Task: estimate the hybrid DFT (HSE06) result for silicon-site tantalum in 3C-silicon carbide (charge state +1) (remark: from a small supercell, whose images affect the defect strongly).
Answer: onsite force constant Φ_ii of the tantalum atom along any direction 34.9 eV/Å²

Q: What does DFT (r2SCAN) give for indium-site tantalum in indium phosphide (charge state +2)?
A: The onsite force constant Φ_ii of the tantalum atom along any direction is 18.2 eV/Å².